Relaxed structures from a DFT study of Al on Si's site at the Si core of the Frank partial of vacancy type in SiC (P63mc)

They can include metastable forms and reference structures, such as a clean host or a free molecule. Learned potentials proposed many of the starting structures, and made any amorphous part.

The defect in the dipole's cell (AlC360Si359, charge -1), relaxed in r2SCAN:
720
Lattice="15.9459 -19.0004 0.0069 16.0182 19.0004 0.1043 0 0 12.3107" pbc="T T T"
Si 21.266 -10.887 0.046
C 14.197 -6.49 0.049
Si 19.479 -8.446 0.062
C 19.483 -6.549 0.075
Si 15.989 -5.923 0.081
Si 21.231 -5.87 0.076
C 16.026 -4.044 0.097
C 21.255 -4 0.095
C 10.71 -3.706 0.068
Si 17.794 -3.438 0.113
Si 12.553 -3.338 0.105
C 8.989 2.862 0.12
Si 21.249 3.992 0.147
C 10.689 5.603 0.117
Si 7.117 5.744 0.066
C 16.011 5.931 0.124
C 21.276 5.853 0.107
Si 12.458 6.374 0.12
Si 17.771 6.572 0.116
C 7.132 7.65 0.064
C 12.47 8.253 0.097
C 17.768 8.465 0.091
Si 10.66 8.68 0.087
Si 15.992 9.079 0.091
C 10.666 10.562 0.065
C 17.875 -1.56 0.151
C 12.693 -1.51 0.188
Si 10.983 -0.872 0.236
Si 16.134 -0.936 0.161
Si 21.359 -0.913 0.151
C 16.127 0.932 0.194
Si 14.391 1.55 0.209
Si 19.54 1.551 0.223
C 14.295 3.411 0.164
C 19.493 3.424 0.157
Si 10.734 3.744 0.155
Si 16.033 4.057 0.154
C 11.044 0.917 0.295
C 21.278 0.918 0.304
Si 9.224 1.022 0.399
Si 6.354 0.232 1.223
C 4.491 -0.357 1.344
C 25.257 0.461 1.345
C 7.998 -3.315 1.406
C 2.626 -2.901 1.443
Si 4.456 -2.304 1.417
Si 0.787 0.325 1.423
C 16.781 -16.755 1.468
C 18.618 -14.203 1.519
C 13.231 -14.039 1.499
Si 15.031 -13.482 1.512
Si 20.409 -13.522 1.547
C 15.041 -11.571 1.542
C 9.73 -11.097 1.517
Si 13.291 -10.818 1.536
C 7.943 -8.383 1.501
Si 11.52 -8.147 1.538
C 6.164 -5.672 1.476
Si 7.971 -5.222 1.462
Si 24.228 -1.104 1.539
C 30.89 -0.307 1.536
Si 27.183 0.532 1.478
C 6.349 2.283 1.479
Si 2.663 2.88 1.468
C 20.413 -11.607 1.574
Si 18.619 -10.985 1.562
C 18.682 -9.128 1.582
C 13.264 -8.929 1.555
C 23.93 -8.75 1.601
Al 16.827 -8.458 1.574
Si 22.119 -8.31 1.596
C 16.846 -6.482 1.607
C 22.12 -6.44 1.611
C 11.519 -6.264 1.557
Si 18.597 -5.931 1.615
Si 13.346 -5.839 1.592
Si 23.863 -5.714 1.601
C 18.657 -4.05 1.644
C 13.399 -3.984 1.639
C 23.845 -3.892 1.598
Si 20.398 -3.401 1.643
Si 9.819 -3.011 1.61
Si 25.496 -2.978 1.592
C 29.108 -2.933 1.566
C 27.364 2.521 1.561
Si 29.186 3.028 1.574
Si 8.038 3.305 1.632
Si 23.877 3.802 1.577
C 8.03 5.215 1.618
C 23.932 5.648 1.588
Si 25.754 6.006 1.6
Si 9.776 6.096 1.647
Si 20.415 6.511 1.643
C 9.8 7.979 1.629
Si 7.983 8.371 1.606
C 15.124 8.423 1.635
C 20.417 8.393 1.621
Si 23.996 8.727 1.608
Si 13.329 8.941 1.631
Si 18.656 9.079 1.625
C 13.32 10.841 1.608
C 18.641 10.978 1.606
Si 11.51 11.297 1.602
Si 22.203 11.418 1.602
Si 16.858 11.634 1.604
C 11.496 13.213 1.589
C 16.84 13.556 1.582
Si 13.216 14.088 1.58
Si 18.638 14.175 1.575
Si 14.97 16.756 1.553
Si 15.186 -3.417 1.651
C 15.279 -1.549 1.699
C 20.495 -1.539 1.684
Si 13.553 -0.916 1.725
Si 18.733 -0.938 1.695
Si 16.96 1.562 1.733
C 11.68 3.32 1.706
C 16.897 3.44 1.697
C 22.092 3.361 1.691
Si 13.411 3.989 1.698
Si 18.642 4.056 1.692
C 13.372 5.841 1.664
C 18.641 5.933 1.659
Si 15.126 6.537 1.659
C 9.951 -1.179 1.805
C 13.569 0.928 1.758
C 18.698 0.93 1.752
Si 11.83 1.506 1.809
Si 22.167 1.516 1.882
C 8.765 -0.069 2.047
C 7.282 -0.558 2.611
Si 24.477 1.276 2.831
Si 7.181 -2.509 2.9
Si 3.564 0.307 2.916
C 14.038 -16.693 3.003
Si 15.872 -16.095 3.012
C 15.911 -14.175 3.046
Si 12.382 -13.295 3.043
Si 8.848 -7.847 3.039
C 8.832 -5.947 3.018
Si 5.313 -4.945 3.007
C 5.345 -3.002 2.967
C 1.716 -0.325 2.952
C 28.057 -0.27 3.039
C 3.585 2.235 2.998
Si 5.404 2.907 3.027
Si 17.711 -13.55 3.061
C 17.716 -11.638 3.092
C 12.382 -11.384 3.07
Si 15.935 -10.957 3.096
Si 21.266 -10.887 3.119
Si 10.639 -10.566 3.06
C 21.269 -8.998 3.138
C 10.597 -8.675 3.07
Si 14.186 -8.376 3.112
Si 19.478 -8.446 3.113
Si 24.799 -8.043 3.141
C 14.197 -6.489 3.131
C 19.483 -6.549 3.148
C 24.801 -6.171 3.139
Si 15.989 -5.923 3.136
Si 10.664 -5.572 3.095
Si 26.52 -5.269 3.134
C 10.71 -3.706 3.146
Si 22.99 -3.319 3.136
C 26.493 -3.339 3.128
Si 28.156 -2.333 3.099
C 23.156 -1.421 3.111
Si 29.958 0.357 3.071
C 24.696 3.094 3.094
Si 26.543 3.326 3.11
C 5.385 4.864 3.081
C 26.6 5.248 3.135
Si 7.117 5.744 3.144
Si 23.075 6.332 3.139
C 7.132 7.65 3.143
C 23.076 8.207 3.145
C 10.665 10.562 3.143
C 21.303 10.849 3.143
C 15.974 10.982 3.147
Si 14.174 11.553 3.142
Si 19.538 11.588 3.141
C 14.147 13.494 3.122
C 19.528 13.508 3.119
Si 15.927 14.189 3.117
C 15.901 16.117 3.095
Si 17.726 16.752 3.083
C 15.891 -9.102 3.178
Si 21.231 -5.87 3.151
C 16.026 -4.044 3.192
C 21.255 -4 3.173
Si 17.794 -3.437 3.187
Si 12.553 -3.338 3.182
C 17.875 -1.561 3.23
Si 16.134 -0.936 3.241
Si 21.359 -0.914 3.229
C 8.989 2.862 3.198
C 14.295 3.411 3.241
C 19.493 3.424 3.235
Si 10.734 3.744 3.232
Si 21.249 3.992 3.225
Si 16.033 4.057 3.232
C 10.689 5.603 3.195
C 16.011 5.931 3.202
C 21.276 5.853 3.184
Si 12.458 6.374 3.198
Si 17.771 6.572 3.194
C 12.47 8.253 3.175
C 17.768 8.465 3.169
Si 10.66 8.68 3.165
Si 21.322 8.959 3.156
Si 15.992 9.079 3.169
C 12.693 -1.51 3.266
Si 10.983 -0.872 3.314
C 16.127 0.932 3.272
Si 14.391 1.55 3.287
Si 19.54 1.551 3.301
C 11.044 0.917 3.373
C 21.278 0.917 3.383
Si 9.224 1.022 3.477
Si 6.355 0.232 4.301
C 4.491 -0.357 4.422
C 25.256 0.46 4.423
C 16.781 -16.755 4.545
Si 7.971 -5.222 4.539
C 7.998 -3.315 4.484
C 2.626 -2.901 4.52
Si 4.456 -2.304 4.494
Si 0.787 0.325 4.501
Si 2.663 2.879 4.545
C 18.617 -14.203 4.596
C 13.229 -14.043 4.577
Si 15.028 -13.491 4.592
Si 20.404 -13.518 4.624
C 15.035 -11.587 4.627
C 9.729 -11.097 4.595
Si 18.604 -10.993 4.635
Si 13.286 -10.821 4.615
C 13.246 -8.929 4.64
C 7.942 -8.383 4.578
Si 11.51 -8.147 4.619
C 11.518 -6.263 4.635
C 6.164 -5.672 4.553
C 29.108 -2.934 4.643
Si 24.227 -1.105 4.617
C 30.89 -0.307 4.613
Si 27.183 0.532 4.555
C 6.349 2.282 4.557
C 27.363 2.519 4.639
Si 14.97 16.756 4.631
C 20.402 -11.591 4.651
C 18.597 -9.097 4.657
C 23.931 -8.749 4.682
Si 16.814 -8.467 4.65
Si 22.122 -8.309 4.674
C 16.842 -6.568 4.682
C 22.12 -6.439 4.688
Si 18.607 -5.945 4.687
Si 13.344 -5.835 4.667
Si 23.864 -5.713 4.678
C 18.647 -4.065 4.72
C 13.397 -3.982 4.718
C 23.845 -3.892 4.676
Si 15.183 -3.414 4.73
Si 20.395 -3.408 4.719
Si 9.818 -3.011 4.688
Si 25.496 -2.978 4.67
Si 29.185 3.026 4.651
Si 8.038 3.306 4.71
Si 23.877 3.802 4.655
C 8.03 5.215 4.697
C 23.932 5.648 4.666
C 13.373 5.841 4.741
C 18.641 5.933 4.736
Si 25.754 6.006 4.678
Si 9.777 6.096 4.725
Si 15.126 6.537 4.737
Si 20.415 6.511 4.721
C 9.8 7.979 4.707
Si 7.983 8.372 4.683
C 15.124 8.423 4.712
C 20.417 8.393 4.699
Si 23.995 8.727 4.685
Si 13.33 8.941 4.709
Si 18.656 9.079 4.703
C 13.32 10.841 4.686
C 18.641 10.978 4.684
Si 11.511 11.297 4.68
Si 22.202 11.418 4.679
Si 16.858 11.634 4.681
C 11.496 13.213 4.667
C 16.84 13.556 4.66
Si 13.216 14.088 4.658
Si 18.638 14.175 4.653
C 15.277 -1.548 4.779
C 20.492 -1.544 4.762
Si 13.551 -0.915 4.803
Si 18.732 -0.938 4.772
C 13.569 0.928 4.836
C 18.698 0.929 4.83
Si 16.96 1.562 4.811
C 11.68 3.321 4.784
C 16.897 3.44 4.774
C 22.092 3.361 4.768
Si 13.411 3.989 4.775
Si 18.642 4.056 4.769
C 9.951 -1.179 4.882
Si 11.829 1.506 4.887
Si 22.167 1.516 4.96
C 8.765 -0.069 5.124
C 7.282 -0.558 5.689
Si 24.477 1.275 5.909
C 5.345 -3.002 6.044
Si 7.181 -2.509 5.978
C 1.716 -0.326 6.03
Si 3.565 0.306 5.994
C 14.038 -16.694 6.081
Si 15.873 -16.099 6.09
C 15.912 -14.179 6.125
Si 17.711 -13.555 6.138
Si 12.381 -13.297 6.12
C 12.378 -11.386 6.148
Si 10.636 -10.567 6.138
Si 8.844 -7.847 6.118
C 8.831 -5.947 6.096
Si 5.313 -4.945 6.084
C 28.057 -0.27 6.117
Si 29.958 0.356 6.149
C 3.585 2.236 6.076
Si 5.403 2.908 6.104
C 17.716 -11.639 6.17
Si 15.938 -10.969 6.164
Si 21.262 -10.886 6.198
C 15.934 -9.075 6.197
C 21.254 -8.998 6.207
C 10.59 -8.675 6.15
Si 14.176 -8.369 6.178
Si 19.469 -8.438 6.199
Si 24.8 -8.043 6.219
C 14.195 -6.489 6.207
C 19.482 -6.548 6.227
C 24.801 -6.171 6.216
Si 15.984 -5.933 6.221
Si 21.234 -5.869 6.229
Si 10.663 -5.571 6.173
Si 26.52 -5.27 6.212
C 10.709 -3.706 6.224
Si 22.99 -3.319 6.214
C 26.493 -3.339 6.206
Si 28.156 -2.333 6.177
C 23.155 -1.421 6.188
C 24.696 3.093 6.172
Si 26.542 3.326 6.188
C 5.383 4.869 6.157
C 26.599 5.247 6.212
Si 7.116 5.745 6.221
Si 23.075 6.332 6.216
C 7.128 7.652 6.22
C 23.075 8.207 6.223
C 17.769 8.465 6.246
Si 10.66 8.68 6.243
Si 21.322 8.959 6.233
Si 15.992 9.079 6.246
C 10.666 10.562 6.221
C 21.302 10.849 6.22
C 15.975 10.982 6.224
Si 14.175 11.553 6.22
Si 19.538 11.589 6.218
C 14.147 13.494 6.2
C 19.527 13.508 6.196
Si 15.928 14.189 6.195
C 15.902 16.117 6.173
Si 17.726 16.752 6.161
C 16.03 -4.058 6.262
C 21.253 -4 6.25
Si 17.795 -3.441 6.265
Si 12.551 -3.337 6.26
C 17.874 -1.564 6.307
C 12.692 -1.51 6.343
Si 16.134 -0.935 6.318
Si 21.358 -0.915 6.306
C 8.99 2.862 6.275
C 14.295 3.41 6.319
C 19.493 3.423 6.313
Si 10.734 3.744 6.31
Si 21.249 3.992 6.303
Si 16.033 4.057 6.309
C 10.69 5.603 6.272
C 16.011 5.931 6.279
C 21.276 5.853 6.262
Si 12.458 6.374 6.275
Si 17.771 6.572 6.271
C 12.47 8.253 6.253
Si 10.982 -0.872 6.392
C 16.128 0.932 6.35
Si 14.391 1.55 6.364
Si 19.54 1.551 6.379
C 11.044 0.918 6.451
C 21.277 0.916 6.46
Si 9.224 1.023 6.554
Si 6.355 0.232 7.378
C 4.491 -0.357 7.499
C 25.256 0.46 7.5
C 16.781 -16.757 7.623
C 6.164 -5.672 7.631
Si 7.97 -5.222 7.617
C 7.997 -3.315 7.561
C 2.626 -2.901 7.598
Si 4.456 -2.304 7.572
Si 0.787 0.324 7.579
Si 27.183 0.532 7.633
C 6.349 2.284 7.634
Si 2.663 2.878 7.623
C 18.617 -14.203 7.674
C 13.23 -14.04 7.654
Si 15.03 -13.489 7.667
Si 20.404 -13.518 7.702
C 15.038 -11.575 7.697
C 20.401 -11.59 7.729
C 9.727 -11.097 7.673
Si 18.604 -10.996 7.717
Si 13.284 -10.823 7.691
C 18.599 -9.097 7.736
C 13.259 -8.931 7.709
Si 16.826 -8.46 7.731
C 7.939 -8.383 7.656
Si 11.511 -8.146 7.693
C 11.519 -6.264 7.712
Si 13.342 -5.834 7.747
Si 25.496 -2.978 7.747
C 29.109 -2.933 7.721
Si 24.227 -1.105 7.695
C 30.89 -0.307 7.691
C 27.363 2.52 7.717
Si 29.186 3.026 7.729
Si 23.877 3.801 7.732
C 23.931 5.648 7.743
C 11.497 13.213 7.744
C 16.84 13.557 7.738
Si 13.216 14.088 7.736
Si 18.638 14.175 7.731
Si 14.97 16.755 7.709
C 23.926 -8.749 7.756
Si 22.116 -8.308 7.751
C 16.844 -6.568 7.76
C 22.119 -6.439 7.766
Si 18.609 -5.941 7.77
Si 23.864 -5.713 7.756
C 18.647 -4.064 7.799
C 13.398 -3.982 7.794
C 23.844 -3.892 7.753
Si 15.185 -3.42 7.806
Si 20.395 -3.407 7.798
Si 9.818 -3.011 7.765
C 20.492 -1.544 7.839
Si 18.732 -0.939 7.85
Si 8.038 3.306 7.788
C 22.092 3.361 7.846
Si 18.642 4.057 7.847
C 8.03 5.216 7.774
C 13.373 5.841 7.819
C 18.641 5.934 7.814
Si 25.753 6.005 7.756
Si 9.776 6.096 7.802
Si 15.126 6.537 7.814
Si 20.415 6.511 7.799
C 9.798 7.98 7.784
Si 7.981 8.373 7.761
C 15.124 8.423 7.79
C 20.417 8.393 7.777
Si 23.994 8.726 7.763
Si 13.33 8.941 7.787
Si 18.656 9.079 7.781
C 13.321 10.841 7.763
C 18.641 10.978 7.761
Si 11.512 11.298 7.757
Si 22.201 11.418 7.757
Si 16.858 11.634 7.759
C 15.279 -1.552 7.854
Si 13.552 -0.917 7.88
C 13.57 0.927 7.913
C 18.698 0.928 7.908
Si 16.961 1.563 7.888
C 11.681 3.32 7.861
C 16.897 3.441 7.852
Si 13.411 3.989 7.853
C 9.95 -1.179 7.96
Si 11.83 1.505 7.964
Si 22.167 1.515 8.038
C 8.765 -0.069 8.202
C 7.281 -0.558 8.766
Si 24.477 1.275 8.986
C 5.345 -3.002 9.122
Si 7.181 -2.508 9.055
C 1.716 -0.326 9.108
Si 3.565 0.306 9.072
C 14.038 -16.694 9.158
Si 15.873 -16.099 9.167
C 15.912 -14.179 9.199
Si 17.711 -13.555 9.217
Si 12.381 -13.297 9.198
C 17.716 -11.639 9.248
C 12.378 -11.386 9.224
Si 15.938 -10.97 9.242
Si 10.636 -10.567 9.214
C 10.59 -8.675 9.223
Si 8.844 -7.847 9.194
C 8.831 -5.947 9.174
Si 5.313 -4.945 9.162
C 28.057 -0.271 9.194
Si 29.958 0.356 9.227
C 3.585 2.236 9.154
Si 5.403 2.908 9.181
C 24.696 3.093 9.249
C 5.383 4.869 9.234
Si 17.726 16.751 9.239
Si 21.262 -10.886 9.278
C 15.933 -9.075 9.251
C 21.254 -8.998 9.284
Si 14.176 -8.369 9.256
Si 19.469 -8.438 9.286
Si 24.8 -8.043 9.295
C 14.195 -6.488 9.283
C 19.482 -6.548 9.306
C 24.801 -6.171 9.294
Si 15.984 -5.933 9.306
Si 21.234 -5.869 9.309
Si 10.663 -5.571 9.251
Si 26.52 -5.269 9.29
C 16.03 -4.058 9.338
C 21.253 -4 9.328
C 10.709 -3.706 9.3
Si 17.795 -3.441 9.346
Si 12.55 -3.337 9.338
Si 22.99 -3.319 9.292
C 26.493 -3.339 9.283
Si 28.156 -2.333 9.255
C 23.155 -1.421 9.266
Si 26.542 3.326 9.266
C 26.599 5.247 9.29
C 10.69 5.603 9.35
Si 7.116 5.745 9.299
C 21.276 5.853 9.34
Si 23.075 6.332 9.294
Si 17.771 6.572 9.349
C 7.128 7.652 9.297
C 23.076 8.207 9.301
C 12.47 8.253 9.33
C 17.769 8.465 9.324
Si 10.66 8.68 9.32
Si 21.322 8.959 9.311
Si 15.992 9.079 9.324
C 10.666 10.562 9.297
C 21.302 10.849 9.299
C 15.975 10.982 9.302
Si 14.175 11.553 9.298
Si 19.538 11.589 9.297
C 14.147 13.494 9.278
C 19.527 13.508 9.274
Si 15.928 14.189 9.273
C 15.902 16.117 9.25
C 17.874 -1.564 9.384
C 12.692 -1.51 9.42
Si 16.134 -0.935 9.394
Si 21.358 -0.915 9.385
C 16.128 0.932 9.427
Si 14.391 1.55 9.442
C 8.99 2.862 9.353
C 14.295 3.411 9.397
C 19.493 3.423 9.39
Si 10.734 3.744 9.388
Si 21.249 3.992 9.38
Si 16.033 4.057 9.387
C 16.011 5.931 9.357
Si 12.458 6.374 9.353
Si 10.982 -0.872 9.469
C 11.044 0.917 9.528
C 21.277 0.916 9.538
Si 19.54 1.551 9.456
Si 9.224 1.023 9.632
Si 6.354 0.232 10.456
C 7.998 -3.315 10.639
Si 4.456 -2.304 10.65
C 4.491 -0.357 10.577
C 25.256 0.46 10.578
C 16.781 -16.755 10.701
C 13.228 -14.043 10.732
Si 15.028 -13.491 10.741
C 7.942 -8.383 10.734
C 6.164 -5.672 10.709
Si 7.971 -5.222 10.695
C 2.626 -2.901 10.676
Si 0.787 0.325 10.657
Si 27.183 0.532 10.711
C 6.349 2.282 10.711
Si 2.663 2.879 10.701
C 18.617 -14.203 10.752
Si 20.404 -13.518 10.781
C 15.034 -11.588 10.766
C 20.402 -11.591 10.807
C 9.729 -11.097 10.751
Si 18.603 -10.994 10.799
Si 13.286 -10.821 10.766
C 18.597 -9.097 10.815
C 13.246 -8.929 10.779
C 23.932 -8.749 10.83
Si 16.815 -8.467 10.811
Si 22.123 -8.308 10.827
Si 11.51 -8.147 10.767
C 16.842 -6.569 10.839
C 22.12 -6.439 10.843
C 11.518 -6.263 10.789
Si 13.344 -5.835 10.828
Si 23.864 -5.713 10.834
C 23.845 -3.892 10.831
Si 9.819 -3.011 10.843
Si 25.496 -2.978 10.825
C 29.108 -2.934 10.799
Si 24.227 -1.105 10.772
C 30.89 -0.307 10.769
C 27.363 2.519 10.794
Si 29.185 3.026 10.807
Si 23.877 3.802 10.81
C 23.932 5.648 10.821
Si 25.754 6.006 10.834
Si 7.983 8.372 10.838
Si 23.995 8.727 10.841
C 13.32 10.841 10.841
C 18.641 10.978 10.839
Si 11.511 11.297 10.835
Si 22.202 11.418 10.835
Si 16.858 11.634 10.837
C 11.496 13.213 10.822
C 16.84 13.557 10.815
Si 13.216 14.088 10.813
Si 18.638 14.175 10.809
Si 14.97 16.756 10.786
Si 18.608 -5.945 10.853
C 18.647 -4.066 10.877
C 13.398 -3.982 10.871
Si 15.183 -3.413 10.882
Si 20.395 -3.408 10.877
C 15.277 -1.547 10.929
C 20.492 -1.544 10.917
Si 18.732 -0.938 10.928
Si 8.038 3.306 10.865
C 11.68 3.321 10.939
C 16.897 3.44 10.93
C 22.092 3.362 10.923
Si 13.411 3.989 10.931
Si 18.642 4.056 10.925
C 8.03 5.215 10.851
C 13.373 5.841 10.897
C 18.641 5.933 10.892
Si 9.777 6.096 10.88
Si 15.126 6.537 10.892
Si 20.415 6.511 10.876
C 9.8 7.979 10.861
C 15.124 8.423 10.868
C 20.417 8.393 10.855
Si 13.33 8.941 10.864
Si 18.656 9.079 10.859
C 9.951 -1.179 11.037
Si 13.551 -0.915 10.957
C 13.569 0.928 10.991
C 18.698 0.929 10.985
Si 11.829 1.506 11.042
Si 16.96 1.562 10.966
Si 22.167 1.516 11.115
C 8.765 -0.069 11.279
C 7.281 -0.558 11.844
Si 7.181 -2.508 12.133
Si 3.564 0.307 12.149
Si 24.477 1.275 12.064
C 14.038 -16.693 12.236
Si 15.872 -16.095 12.245
Si 5.313 -4.945 12.24
C 5.345 -3.002 12.2
C 1.716 -0.325 12.186
C 3.585 2.235 12.231
C 15.911 -14.175 12.278
Si 17.711 -13.55 12.295
Si 12.382 -13.295 12.276
C 17.715 -11.638 12.327
C 12.382 -11.384 12.303
Si 15.934 -10.958 12.309
Si 10.64 -10.566 12.293
C 15.889 -9.104 12.27
C 10.597 -8.675 12.303
Si 14.184 -8.376 12.323
Si 8.848 -7.847 12.273
C 8.832 -5.947 12.251
Si 10.664 -5.572 12.329
Si 28.156 -2.333 12.332
C 23.156 -1.421 12.343
C 28.057 -0.27 12.272
Si 29.958 0.357 12.305
Si 5.403 2.907 12.258
C 24.696 3.094 12.327
Si 26.543 3.326 12.344
C 5.385 4.864 12.31
C 15.902 16.117 12.328
Si 17.726 16.752 12.316
C 21.27 -8.998 12.353
Si 24.799 -8.043 12.373
C 24.801 -6.171 12.371
Si 26.52 -5.27 12.367
Si 22.99 -3.319 12.369
C 26.493 -3.339 12.361
C 26.6 5.248 12.368
Si 23.075 6.332 12.372
C 23.076 8.207 12.378
Si 21.322 8.959 12.389
C 21.303 10.849 12.376
C 15.974 10.982 12.38
Si 14.174 11.552 12.375
Si 19.538 11.589 12.374
C 14.147 13.494 12.355
C 19.528 13.508 12.352
Si 15.927 14.189 12.35
